1. mercury oxide in #154, point defect V$_{O}^{0}$, under oxygen-rich conditions: r2SCAN+rVV10 E$_{f}$ (unrelaxed) 2.30 eV, change in total magnetization 0.0 μ_B
2. monoclinic IrSrO$_{3}$, point defect V$_{Sr}^{0}$, 8f site at (0.02, 0.33, 0.6), Sr-rich conditions: r²SCAN E$_{f}$ (unrelaxed) 7.18 eV, change in total magnetization 2.2 μ_B
3. InPdY in #189, point defect V$_{Y}^{0}$, under yttrium-rich conditions: r²SCAN E$_{f}$ (unrelaxed) 3.51 eV, change in total magnetization 0.0 μ_B
4. RuSc$_{3}$Si$_{3}$ in #62, point defect V$_{Si}^{0}$, Wyckoff position 4c at (0.34, 0.25, 0.75), Si-rich limit: r²SCAN E$_{f}$ (unrelaxed) 3.11 eV, change in total magnetization 0.0 μ_B
5. mullite-type Al$_{5}$O$_{9}$B, point defect V$_{Al}^{0}$, Wyckoff 4a, (x, y, z) = (0, 0.06, 0.0), Al-rich chemical potentials: r²SCAN E$_{f}$ (unrelaxed) 14.57 eV, change in total magnetization 1 μ_B
6. rock-salt BaO in Fm-3m, neutral Ba vacancy, Ba-rich: r²SCAN E$_{f}$ (unrelaxed) 8.27 eV
7. VZn$_{2}$BiO$_{6}$ in #2, point defect v$_{Bi}^{0}$, under bismuth-rich conditions: r²SCAN E$_{f}$ (unrelaxed) 8.35 eV, change in total magnetization 1 μ_B
8. molybdenum monophosphide in #187, point defect V$_{P}^{0}$, under phosphorus-rich conditions: r²SCAN E$_{f}$ (unrelaxed) 3.52 eV, change in total magnetization 0.0 μ_B
9. InSbS$_{3}$ in #62, point defect V$_{Sb}^{0}$, under antimony-rich conditions: r2SCAN+rVV10 E$_{f}$ (unrelaxed) 4.49 eV, change in total magnetization 1 μ_B
10. orthorhombic SnPd, point defect V$_{Pd}^{0}$, under palladium-rich conditions: r²SCAN E$_{f}$ (unrelaxed) 1.63 eV, change in total magnetization 0.0 μ_B
11. Ta$_{3}$B$_{4}$ in #71, point defect V$_{Ta}^{0}$, Wyckoff 2a, (x, y, z) = (0, 0, 0), Ta-rich chemical potentials: r²SCAN E$_{f}$ (unrelaxed) 2.57 eV, change in total magnetization 0.0 μ_B
12. Cr$_{2}$AgS$_{4}$ in #227, point defect V$_{Ag}^{0}$, under silver-rich conditions: r²SCAN E$_{f}$ (unrelaxed) 1.56 eV, change in total magnetization -1 μ_B
13. Pr$_{2}$Li$_{2}$Ge$_{3}$ in #63, point defect V$_{Li}^{0}$, under lithium-rich conditions: r²SCAN E$_{f}$ (unrelaxed) 1.45 eV
14. C$_{4}$H$_{8}$N$_{2}$O$_{3}$ in #14, point defect V$_{N}^{0}$, 4e site (0.12, 0.59, 0.34), under N-rich conditions: r2SCAN+rVV10 E$_{f}$ (unrelaxed) 7.47 eV, change in total magnetization 1 μ_B
15. AgYSi in #189, point defect V$_{Y}^{0}$, under yttrium-rich conditions: r²SCAN E$_{f}$ (unrelaxed) 4.25 eV, change in total magnetization 0.0 μ_B
16. Sr$_{2}$BN$_{2}$F in #62, point defect V$_{Sr}^{0}$, Wyckoff position 4c at (0.18, 0.25, 0.52), Sr-rich limit: r²SCAN E$_{f}$ (unrelaxed) 8.04 eV